DFT results

When migration of the Ar interstitial in pentatitanium trisilicide (Ti₅Si₃) (space group P6₃/mcm) is calculated with PBEsol on rescaled r²SCAN geometries (remark: not checked against measurements), the migration energy for three-dimensional diffusion excluding zero-point energy is 5.82 eV and the activation energy for three-dimensional migration including r2SCAN zero-point energy is 5.82 eV.

When Br migration by the interstitial mechanism in RhSi (space group Pnma) (at rest Br takes a site of Si and pushes that atom out) is calculated with RPBE on rescaled r²SCAN geometries (remark: not checked against measurements; the lowest interstitial has a host atom off its site, which may take a high barrier to reach; the small cell strains the interstitial, raising its energy; the small cell strains the saddle, raising its energy; a lower path may have been missed), the migration energy for three-dimensional diffusion excluding zero-point energy is 2.14 eV and the activation energy for three-dimensional migration including r2SCAN zero-point energy is 2.14 eV.

We ran DFT (r2SCAN) on H migration by the interstitial mechanism in Ta (space group P42/mnm) (remark: this method missed its lab check on activation energies) and found that its migration energy for three-dimensional diffusion excluding zero-point energy is 0.52 eV and its migration energy for three-dimensional diffusion including zero-point energy is 0.52 eV.